Simulation summary

GaN (P63mc), ordered alloy with Al on 1 of 2 Ga sites, wurtzite structure, neutral GaAlN2 cell of symmetry P3m1, Al fills whole (0001) planes, in shear on (10-10) along [-12-10], other stresses relaxed / r²SCAN / volume change (at 1.4% shear strain): 0.0 % / volume change (at 3.5% shear strain): 0.0 % / volume change (at 7% shear strain): -0.1 % / volume change (at 10.5% shear strain): -0.3 % / volume change (at 14% shear strain): -0.6 % / volume change (at 17.5% shear strain): -1.0 %
Ta (elemental tantalum) (Im-3m, no. 229), in shear on (112) along [-1-11], other stresses relaxed / r²SCAN (remark: past the first instability in r2SCAN) / volume change (at 17.5% shear strain): 0.8 % / volume change (at 19.1% shear strain): 0.9 % / volume change (at 21% shear strain): 1.1 % / volume change (at 24.5% shear strain): 1.4 %